According to PBEsol on r2SCAN+rVV10 geometries, a vacuum-separated ZrO<sub>2</sub> (-111) slab containing 5 cation layers and constructed from the monoclinic structure (space group P21/c) (at +3% biaxial strain, bare) (remark: not checked against measurements) has an E<sub>surf</sub> (mean of both faces, relative to the equally strained crystal) of 1.20 J/m², a formation energy from unstrained monoclinic (P21/c) bulk of 430.4 meV per cation, a total energy of the uncleaved crystal at matching strain relative to that of undeformed monoclinic bulk (space group P21/c) of 79.0 meV per cation and a magnitude of the vacuum potential step across the slab of 0.00 eV. According to one-shot HSE06 on r2SCAN+rVV10 orbitals and geometries, a free-standing (001) film of 3 cation layers cut from polar orthorhombic (Pca21) HfO2 (polar axis c, with 1 × (OH⁻ added on the positive face and H⁺ added on the negative face) per 26 Å² cell) (remark: not checked against measurements) has an E<sub>surf</sub> (mean of both faces, relative to the crystal and free H2O at 0 K) of 1.27 J/m², an excess energy over the bulk monoclinic (P21/c) polymorph and free H<sub>2</sub>O molecules at 0 K of 761.7 meV per cation, a parent-crystal ΔE vs. bulk monoclinic (P21/c) of 71.9 meV per cation and a formation energy per pair of surface charges from the clean film and H<sub>2</sub>O (negative when energetically favoured) of -3.305 eV. According to LDA on r2SCAN+rVV10 geometries, a freestanding Hf<sub>0.5</sub>Zr<sub>0.5</sub>O<sub>2</sub> membrane with (010) faces and 5 cation layers, derived from the antipolar orthorhombic Pbca polymorph (indexed on a 10.0 × 5.2 × 5.1 Å cell, Hf and Zr in alternate planes, bare) (remark: not checked against measurements) has an E<sub>surf</sub> (mean of both faces) of 1.93 J/m², a relative energy with the bulk monoclinic (P21/c) phase set to zero of 637.9 meV per cation, a parent-crystal ΔE vs. bulk monoclinic (P21/c) of 26.8 meV per cation and a magnitude of the vacuum potential step across the slab of 0.80 eV.